DFT results

Pca2₁ ZrO2 with Al on 6.25% and Ta on 6.25% of the cation sites, clamped to the polar phase's (001) plane at -2% biaxial strain, in its own lowest orientation, one quasi-random Zr28Al2Ta2O64 cell by r2SCAN+rVV10 (remark: not checked against measurements) → shortest axis of the pseudocubic unit cell 4.919 Å, intermediate-length cell edge in the pseudocubic setting 5.167 Å, maximum pseudocubic lattice parameter 5.283 Å
bare Ir(111), band of the Hf-Cl stretch of Cl bonded to Hf (2 modes per cell) at the reacting site after the step HfCl4 → HfCl3* + Cl*, 1.0 nm² cell by r2SCAN+rVV10 (remark: such values missed their lab check in r2SCAN+rVV10; the product may have lower forms) → harmonic vibrational frequency of the band's lowest mode 360 cm-1, upper end of the band's harmonic frequency range 364 cm-1
clean Rh(111) surface, band of the C-H stretch of CH3 bonded to two Rh (the lower in wavenumber of 2 such; one mode per cell) at the reacting site after the step AlMe3 → AlMe2* + Me*, 1.0 nm² cell by rev-vdW-DF2 (remark: the product may have lower forms) → bond length averaged over the stretching bonds 1.168 Å
atomic I adsorbed on Si-terminated NbSi2(10-12) precovered with 7.8 CH3 per nm², 1.53 nm² cell by rev-vdW-DF2 (remark: the surface itself rearranges; may include a further rebuilding of the surface) → q_Bader(ads) -0.50 e, change in surface work function after adsorption 0.27 eV, top harmonic vibrational frequency of the adsorbed species 107 cm-1
a-InGaZnO4 with interstitial O, at a site where it rests at charge 0 as a peroxide ion, with O bonded to Ga at 2.00 Å, Zn at 2.28 Å, and O bonded to Ga at 1.93 Å, Zn at 2.14 Å, In at 2.43 Å, Fermi level at the conduction band minimum, against ½O2 by DD-PBE0 (remark: a learned potential made the glass; not checked against measurements, and a related check on crystals missed; a single hole may be bound too weakly; one site in one model) → E_form, charge state -1 -0.42 eV
boron interstitial in amorphous Ta2N, relaxed from the largest voids, mean over sites by PBEsol on r2SCAN geometries (remark: not checked against measurements; a learned potential made the glass; an estimate, as the glass settled further at some sites) → incorporation energy with respect to bulk B -0.47 eV
hydroxylated α-Al2O3(0001) (15.3 bridging OH/nm²), C atom (in C4FeO4; bonded to O and Fe; C-O 1.15 Å, C-Fe 1.79 Å; one of 2 alike) of the adsorbed product of the step Fe(CO)5 → Fe(CO)4* + CO, coverage 0.73 per nm² by r2SCAN ΔSCF on r2SCAN+rVV10 geometries (remark: not checked against measurements; the product may have lower forms) → initial-state part of the C 1s shift (relative to C bonded to O and Fe in gaseous Fe(CO)5, a mean over 5 such atoms) -1.25 eV
Si(100)-(2×1) surface made up of H–Si–Si–OH dimers with all OH groups on one side of the row, gain peak (mostly the O-H stretch of OH bonded to Si) in the infrared difference spectrum (after less before, reacting groups only, field normal to the surface, 20 cm-1 line width) of the step O-H* + O-MoO2Cl* → (O)2MoO2* + HCl (earlier: MoO2Cl2 binds at O-H and loses Cl as HCl), 1.2 nm² cell by r2SCAN+rVV10 (remark: not checked against measurements; the product may have lower forms) → height-matched single-line IR intensity gained per simulation cell 19 km/mol
the reaction TiCpCl3* → TiCpCl2* + Cl* on Si-terminated C54-TiSi2(111) precovered with 3.3 (Cp) per nm², 1.82 nm² cell by harmonic transition-state theory on r2SCAN+rVV10//rev-vdW-DF2 (remark: the same calculation in rev-vdW-DF2 missed its lab check on clean surfaces' barriers; only an estimate, as no saddle converged; may be too fast, as any rise to the separated fragments isn't counted) → log₁₀ of the forward rate constant kf (s⁻¹) at 200 °C 2.6, log₁₀ of the forward rate constant kf (s⁻¹) at 300 °C 4.5, log₁₀ of the forward rate constant kf (s⁻¹) at 400 °C 5.8, log10 γ (reaction probability per gas-phase collision with the surface, no blocking by the layer, 300 °C) -7.4
clean (100)-oriented TiN surface, surface N atom (bonded to 5 Ti, and to Si of the adsorbate; 0.3 Å above the adsorbate-free surface's top heavy atom) beside intact adsorbed Si(nPr)(OMe)3, coverage 0.56 per nm² by PBEsol ΔSCF on r2SCAN+rVV10 geometries (remark: its lab check passed, but had no case like this) → BE(N 1s) relative to the Fermi edge with single-line experimental calibration 397.43 eV, ΔBE(N 1s) vs. the substrate peak 0.00 eV
zircon-type hafnium orthosilicate, complex formed by N replacing O and P replacing Si, charge +1, Cs symmetry by RPBE at r2SCAN's lattice → ⟨d(P–O)⟩ over 3 O neighbors of the defect P 1.550 Å, N–P bond length at the defect 1.624 Å
interstitial nitrogen near the interface of SiO2 on Si3N4, 1.3 Å into the amorphous Si3N4 from interface 1, bonded to 1 N + 1 Si at charge +1, bonded to 1 N + 2 Si at charge -1 by hybrid DFT (HSE06) (remark: one site in one model; this method missed its lab check) → isotropic 14N hyperfine splitting constant of the atom bearing the most spin density, in the 0 charge state 27.5 MHz
hexagonal lanthanum(III) oxide (P-3m1, trigonal), complex formed by Al replacing La and Sr replacing La, charge 0, spin 1/2, about C1 symmetry, nucleus: O with 4 La at 2.38 to 2.47 Å, 2.91 Å from the atom with the most spin by hybrid DFT (HSE06) (remark: a lower, rearranged state exists) → spin-up minus spin-down p occupation in the atom's PAW sphere 0.028 electrons
Al(CH3)3(ads) → Al(CH3)2(ads) + CH3(ads) on θ-CuAl2(001) (Al-terminated, I precoverage 6.8 nm⁻²), 1.46 nm² cell by harmonic transition-state theory on r2SCAN+rVV10//rev-vdW-DF2 (remark: the same calculation in rev-vdW-DF2 missed its lab check on clean surfaces' barriers; the surface itself rearranges; the layer rearranges into a higher form than its reference, and a lower one may exist; any barrier to entering the layer is left out; only an estimate, as no saddle converged) → log10 γ (reaction probability per gas-phase collision with the surface, no blocking by the layer, 300 °C) -9.4
molybdenum (Im-3m, cubic), ordered alloy with Y substituting for 1 of 16 Mo atoms, neutral Mo15Y cell of symmetry Pm-3m, in tension along [100], other stresses relaxed by DFT (PBEsol) → tensile Cauchy stress σ at a strain of 1% 3.51 GPa, tensile Cauchy stress σ at a strain of 2.5% 8.41 GPa, tensile Cauchy stress σ at a strain of 5% 15.5 GPa, tensile Cauchy stress σ at a strain of 7.5% 20.7 GPa, tensile Cauchy stress σ at a strain of 10% 24.3 GPa, tensile Cauchy stress σ at a strain of 12.5% 24.6 GPa
HfO2 (Pca21), interstitial H next to interstitial O, charge -3, C1 symmetry by PBEsol at r2SCAN's lattice → smallest bond length r(H–Hf) at the defect centre (96-site cell, one-point Brillouin-zone sampling) 1.925 Å, O–Hf separation averaged over 3 neighbours of the defect's oxygen atom (96-site supercell, single-k-point sampling) 2.067 Å